Computed values

Task: estimate the r2SCAN result for La3YBi2Sb2 (Cmmm).
Answer: density 6.972 g/cm³, mean distance to the nearest neighbour 3.234 Å, lattice constant a 9.232 Å, lattice constant b 13.04 Å, lattice constant c 4.619 Å and mean distance from Sb to its 6 nearest neighbours 3.264 Å

Q: What does r2SCAN+rVV10 give for the (101) surface of Ni3InAl2 (P4/mmm) (11.1 Å film)?
A: The density of states within about 0.2 eV of the Fermi level is 0.486 states/eV per atom.

Task: estimate the rVV10 result for the AlMnSi(110) surface (I4mm) (4.2 Å film).
Answer: net magnetic moment 0.66 μB per atom

Q: What does PBEsol give for Rh substituting for Co in a sheet of CoAlCl6 (1 in 4)?
A: The ionization potential is 6.78 eV.

Task: estimate the PBEsol0 result for KNbO3 (Pm).
Answer: calculated widest gap near the Fermi level 3.663 eV and calculated gap between filled and empty levels 3.663 eV

Q: What does PBEsol give for the (001) surface of WCr (Imma) (8.5 Å film)?
A: The density of states within about 0.2 eV of the Fermi level is 0.976 states/eV per atom.

Q: What does HSE06 give for a neutral Y monovacancy (V_Y) (site 1 of 3) in Al4InY5 (P4/mmm) (40-atom cell)?
A: The density of states within about 0.4 eV of the Fermi level is 0.414 states/eV per atom.

Q: What does HSE06 give for a F dopant on a S site (F_S) (site 3 of 3) in SSeZn2 (Pm) (1 in 6)?
A: The calculated widest gap near the Fermi level is 1.589 eV and the calculated gap between filled and empty levels is 0.000 eV.

Q: What does MVS give for a film with its surfaces parallel to the (001) planes of Mg2Pd4Sn3 (about 9 Å thick ({0001} on the underlying hexagonal axes), with Pb for the outermost Sn)?
A: The work function is 4.54 eV.

Q: What does LDA give for AlCMo2 (R3m)?
A: The calculated band gap is 0.00 eV.

Task: estimate the HSE06 result for the (010) surface of Al5NAs4 (Cm) (3.8 Å film).
Answer: mean distance to the nearest neighbour 2.158 Å, distance between the film's outermost nuclei 3.093 Å and shortest distance between two atoms 1.800 Å

Task: estimate the PBEsol+DMFT result for the AlCuMnPt(110) surface (F-43m) (8.5 Å film).
Answer: largest lasting moment of a d shell in the paramagnet 3.868 μB and largest instantaneous moment of a d shell 3.956 μB

Task: estimate the PBEsol result for the (100) surface of Y2Pt2In (P4/mbm) (3.8 Å film).
Answer: work function 2.88 eV

Q: What does PET-OMat-S (machine-learned potential) give for a neutral Xe interstitial (Xe_i) in CaCl6In2Pb (R3) (30-atom cell, from the pure elements)?
A: The formation energy is 1.08 eV.

Q: What does r2SCAN give for the LuO3V perovskite(100) surface (5.5 Å film)?
A: The net magnetic moment is 0.40 μB per atom.

Q: What does HSE06 give for CsRb3Hg4 (P1)?
A: The formation energy is -0.22 eV per atom.